SnO, nanosheet, lattice fixed to that of PbO by GLLB-SC -> m_e* 0.53 mₑ
trigonal Li₂ZrF₆ by DFT (r2SCAN) (remark: doubtful) -> m_e* 5.04 mₑ
CsPbF3 (Pm-3m), on the lattice of CsCaF3 by DFT-PBEsol -> m_e* 0.30 mₑ
Al₅P₃As₂ (R3m) by PBEsol+D3(BJ) -> m_e* 0.31 mₑ